Simulation summary

We ran r2SCAN meta-GGA on KBa5Hf5NbO18 (space group Pmmm) and found that its total magnetic moment per atom is 0.00 μB/atom.
When MnBe (space group Pm-3m, #221) is calculated with DFT (PBEsol), the total magnetic moment per atom is 1.19 μB/atom.
We ran HSE06 hybrid DFT on NaInGeO$_4$ (space group Pnma, #62) and found that its total magnetic moment per atom is 0.00 μB/atom.
We ran r2SCAN meta-GGA on LaMn$_2$NTe$_2$ (space group Imm2, #44) and found that its total magnetic moment per atom is 0.00 μB/atom.
We ran r2SCAN meta-GGA on Zr3BeB5 (space group P-6m2) and found that its total magnetic moment per atom is 0.00 μB/atom.
When VRe (space group Pm-3m) is calculated with r2SCAN meta-GGA, the total magnetic moment per atom is 0.00 μB/atom.
When FeSbO4 (space group Cmmm) is calculated with r2SCAN+U, the total magnetic moment per atom is 0.00 μB/atom.
We ran r2SCAN meta-GGA on Sr$_4$Ti$_3$TaO$_{12}$ (space group Im-3m, #229) and found that its total magnetic moment per atom is 0.00 μB/atom.
When CdPt$_3$O$_7$ (space group R-3, #148) is calculated with r2SCAN meta-GGA, the total magnetic moment per atom is 0.00 μB/atom.
When Li$_6$MgHf$_4$Ir$_4$Sn$_5$ (space group I-4, #82) is calculated with r2SCAN meta-GGA, the total magnetic moment per atom is 0.00 μB/atom.
When In$_2$WO$_4$ (space group P-3m1, #164) is calculated with HSE06 hybrid DFT, the total magnetic moment per atom is 0.00 μB/atom.
We ran HSE06+D3 on (NF$_3$)(CF$_4$) (space group R3m, #160) and found that its total magnetic moment per atom is 0.00 μB/atom.
When BiIr3S6 (space group P-31c) is calculated with r2SCAN meta-GGA, the total magnetic moment per atom is 0.00 μB/atom.
When germanium triphosphide (space group R-3m, #166) is calculated with r2SCAN+D4, the total magnetic moment per atom is 0.00 μB/atom.
When Ru2SiO4 (space group Fd-3m) is calculated with r2SCANh, the total magnetic moment per atom is 0.00 μB/atom.
When FeInSn$_2$O$_6$ (space group R3, #146) is calculated with r2SCAN meta-GGA, the total magnetic moment per atom is 0.38 μB/atom.
We ran r2SCAN+U on Na10Cu5Ti4GeO20 (space group C2/m) (remark: the magnetic order is undecided) and found that its total magnetic moment per atom is 0.12 μB/atom.
When Li$_3$CrF$_6$ (space group P2$_1$/c, #14) is calculated with r2SCAN+U (remark: the magnetic order is undecided), the total magnetic moment per atom is 0.30 μB/atom.
When strontium peroxide (space group I4/mmm, #139) is calculated with PBE0, the total magnetic moment per atom is 0.00 μB/atom.
When Pr$_2$CuSn$_4$ (space group Pnma, #62) is calculated with r2SCAN meta-GGA (remark: 4f moments left out), the total magnetic moment per atom is 0.00 μB/atom.
We ran r2SCAN+U on Cs$_5$NiO$_4$ (space group P2$_1$/c, #14) (remark: the magnetic order is undecided) and found that its total magnetic moment per atom is 0.15 μB/atom.
When Ni5Si3 (space group P63/mcm) is calculated with r2SCAN meta-GGA, the total magnetic moment per atom is 0.00 μB/atom.
We ran r2SCAN meta-GGA on lithium metathiogermanate (space group Cmc2$_1$, #36) and found that its total magnetic moment per atom is 0.00 μB/atom.
When Sc$_6$WO$_{12}$ (space group R-3, #148) is calculated with HSE06 hybrid DFT, the total magnetic moment per atom is 0.00 μB/atom.
We ran r2SCAN meta-GGA on La2Lu5Pd4 (space group I4/mmm) (remark: the magnetic order is undecided) and found that its total magnetic moment per atom is 0.07 μB/atom.
When Ta$_2$NiRu$_3$Zn$_2$ (space group Pn-3m, #224) is calculated with r2SCAN meta-GGA, the total magnetic moment per atom is 0.00 μB/atom.
When HgAl$_3$BiSb$_2$Te (space group Pmm2, #25) is calculated with r2SCANh, the total magnetic moment per atom is 0.00 μB/atom.
When gold monochloride (space group F-43m, #216) is calculated with r2SCAN+rVV10, the total magnetic moment per atom is 0.00 μB/atom.
When silicon phosphide (space group P2/m, #10) is calculated with r2SCAN meta-GGA, the total magnetic moment per atom is 0.00 μB/atom.
When thortveitite (Sc2Si2O7) (space group C2/m) is calculated with r2SCAN+rVV10, the total magnetic moment per atom is 0.00 μB/atom.
We ran DFT (PBEsol) on FeSb2 (space group Pnnm) and found that its total magnetic moment per atom is 0.00 μB/atom.
When KZn4As2P (space group P4/mmm) is calculated with r2SCAN meta-GGA, the total magnetic moment per atom is 0.00 μB/atom.